| Formula | Space group | System | Theory | Remark | Result |
|---|---|---|---|---|---|
| CuAl2-type AgIn<sub>2</sub> | - | iridium on the indium site (Ir<sub>In</sub>), 1 in 16 | hybrid DFT (HSE06) | - | DOS within ~0.4 eV of E<sub>F</sub> 0.336 states/eV per atom |
| hexagonal CaNi<sub>3</sub>Si<sub>2</sub> | P6/mmm, hexagonal | - | r2SCAN+rVV10 | - | DOS within ~0.4 eV of E<sub>F</sub> 0.528 states/eV per atom |
| hexagonal BaMo<sub>3</sub>Se<sub>3</sub> | P6<sub>3</sub>/m, hexagonal | - | r2SCAN+D3(BJ)-ATM | - | DOS within ~0.4 eV of E<sub>F</sub> 0.408 states/eV per atom |
| Sc3ZnAl2 | P4/mmm | Ga substituting for Zn, 1 in 4 | AM05 | - | DOS within ~0.4 eV of E<sub>F</sub> 0.564 states/eV per atom |
| tetragonal VIr | - | - | AM05 | - | DOS within ~0.4 eV of E<sub>F</sub> 1.088 states/eV per atom |
| tetragonal TiMnCu<sub>4</sub>In<sub>2</sub> | P4/mmm, tetragonal | zirconium on the titanium site (Zr<sub>Ti</sub>), 1 in 4 | DFT (r2SCAN) | - | DOS within ~0.4 eV of E<sub>F</sub> 0.370 states/eV per atom; spin polarization P close to the Fermi level 7.99 %; total spin moment m<sub>s</sub> of the cell 17.48 Bohr magnetons; max. atomic spin moment m<sub>s</sub> 4.109 Bohr magnetons |
| trigonal VW<sub>2</sub>TaS<sub>8</sub> | P3m1, trigonal | neutral tungsten vacancy (Vac<sub>W</sub>) (site 2 of 2), 36-atom cell | DFT-PBEsol | - | DOS within ~0.4 eV of E<sub>F</sub> 0.346 states/eV per atom; spin polarization P close to the Fermi level -12.21 %; max. atomic spin moment m<sub>s</sub> 1.067 Bohr magnetons |
| trigonal NbW<sub>3</sub>S<sub>7</sub>Te | P3m1, trigonal | - | DFT (LDA) | - | DOS within ~0.4 eV of E<sub>F</sub> 0.213 states/eV per atom |
| Ti2CrIr | P4/mmm | - | hybrid DFT (HSE06) | - | DOS within ~0.4 eV of E<sub>F</sub> 0.601 states/eV per atom; C<sub>11</sub> 291.2 GPa; C<sub>12</sub> 251.4 GPa; C<sub>13</sub> 137.8 GPa; C<sub>33</sub> 389.0 GPa; C<sub>44</sub> -6132 GPa |
| monoclinic Au<sub>4</sub>GeBi<sub>2</sub> | P2<sub>1</sub>/m, monoclinic | - | DFT (r2SCAN) | - | DOS within ~0.4 eV of E<sub>F</sub> 0.382 states/eV per atom |
| cubic PdP<sub>3</sub> | Im-3, cubic | selenium on the phosphorus site (Se<sub>P</sub>), 1 in 24 | DFT (r2SCAN) | - | DOS within ~0.4 eV of E<sub>F</sub> 0.373 states/eV per atom |
| Nb2W3Si3C8 | P3m1 | - | MS-B86bl | - | DOS within ~0.4 eV of E<sub>F</sub> 0.438 states/eV per atom |
| Ca2Pd4InSn | P-3m1 | neutral Sn vacancy, 32-atom cell | hybrid DFT (HSE06) | - | DOS within ~0.4 eV of E<sub>F</sub> 0.371 states/eV per atom |
| tetragonal Sr<sub>2</sub>Au<sub>3</sub>Al<sub>4</sub>Sb | P-4m2, tetragonal | - | DFT (r2SCAN) | - | DOS within ~0.4 eV of E<sub>F</sub> 0.404 states/eV per atom |
| Mg4La6BC | C2/m | - | DFT-PBEsol | doubtful: the average over energy may be far from the value at the Fermi level itself, and can even change the other way | DOS within ~0.4 eV of E<sub>F</sub> 0.967 states/eV per atom |
| rhombohedral Mg<sub>2</sub>NiCu<sub>3</sub> | R-3m, rhombohedral | aluminum on the magnesium site (Al<sub>Mg</sub>), 1 in 8 | vdW-DF3-opt2 | - | DOS within ~0.4 eV of E<sub>F</sub> 0.386 states/eV per atom |
| cubic Pt<sub>7</sub>Sb | Fm-3m, cubic | - | DFT (r2SCAN) | - | DOS within ~0.4 eV of E<sub>F</sub> 0.959 states/eV per atom |
| Li2IrSi3 | P63/mmc | neutral N interstitial, 36-atom cell | DFT (LDA) | - | DOS within ~0.4 eV of E<sub>F</sub> 0.272 states/eV per atom |
| rhombohedral In<sub>3</sub>AlAs<sub>4</sub> | R-3m, rhombohedral | lead on the indium site (Pb<sub>In</sub>) (site 2 of 2), 1 in 12 | HISS | - | DOS within ~0.4 eV of E<sub>F</sub> 0.363 states/eV per atom |
| ScZr4In5 | P4/mmm | neutral In vacancy (site 2 of 3), 40-atom cell | DFT-PBEsol | - | DOS within ~0.4 eV of E<sub>F</sub> 0.742 states/eV per atom |
| tetragonal MgNi<sub>4</sub>As<sub>2</sub> | P4<sub>2</sub>/mnm, tetragonal | neutral magnesium on the nickel site (Mg<sub>Ni</sub>), 28-atom cell | DFT (LDA) | - | DOS within ~0.4 eV of E<sub>F</sub> 0.593 states/eV per atom |
| rhombohedral Ti<sub>2</sub>Se<sub>3</sub> | R-3, rhombohedral | tin on the titanium site (Sn<sub>Ti</sub>) (site 3 of 3), 6.25% Sn | DFT (r2SCAN) | - | DOS within ~0.4 eV of E<sub>F</sub> 0.632 states/eV per atom |
| rhombohedral Ti<sub>7</sub>NbN<sub>8</sub> | R-3m, rhombohedral | bismuth on the titanium site (Bi<sub>Ti</sub>) (site 1 of 4), 14.3% Bi | HISS | - | DOS within ~0.4 eV of E<sub>F</sub> 0.250 states/eV per atom |
| monoclinic Si<sub>7</sub>C | Cm, monoclinic | boron on the carbon site (B<sub>C</sub>) (site 1 of 2), 16.7% B | hybrid DFT (HSE06) | - | DOS within ~0.4 eV of E<sub>F</sub> 0.076 states/eV per atom |
| trigonal HgGeTe | P3m1, trigonal | gallium on the mercury site (Ga<sub>Hg</sub>), 25% Ga | HSEsol | - | DOS within ~0.4 eV of E<sub>F</sub> 0.288 states/eV per atom |
| trigonal La<sub>4</sub>Au<sub>2</sub>Ag<sub>3</sub> | P-3m1, trigonal | neutral silver vacancy (V<sub>Ag</sub>) (11-fold site), 36-atom cell | AM05 | - | DOS within ~0.4 eV of E<sub>F</sub> 0.774 states/eV per atom |
| Ag4Cu3 | I4mm | neutral Cu vacancy (site 2 of 3), 35-atom cell | hybrid DFT (HSE06) | - | DOS within ~0.4 eV of E<sub>F</sub> 0.236 states/eV per atom |
| hexagonal Zr<sub>4</sub>C<sub>2</sub>AsSe | P-6m2, hexagonal | - | DFT (r2SCAN) | - | DOS within ~0.4 eV of E<sub>F</sub> 0.368 states/eV per atom |
| MoNi2Si3 | Pmc21 | V substituting for Mo, 1 in 4 | vdW-DF2 | - | DOS within ~0.4 eV of E<sub>F</sub> 0.365 states/eV per atom |
| trigonal RaCd<sub>2</sub>Sb<sub>2</sub> | P-3m1, trigonal | indium on the cadmium site (In<sub>Cd</sub>), 1 in 12 | DFT-PBEsol | - | DOS within ~0.4 eV of E<sub>F</sub> 0.168 states/eV per atom |
| Ti<sub>2</sub>InN MAX phase | - | bromine on the nitrogen site (Br<sub>N</sub>), 1 in 8 | DFT-PBEsol | - | DOS within ~0.4 eV of E<sub>F</sub> 0.586 states/eV per atom |
| orthorhombic LaIr<sub>2</sub>SnGe | Cmme, orthorhombic | - | DFT (r2SCAN) | - | DOS within ~0.4 eV of E<sub>F</sub> 0.540 states/eV per atom |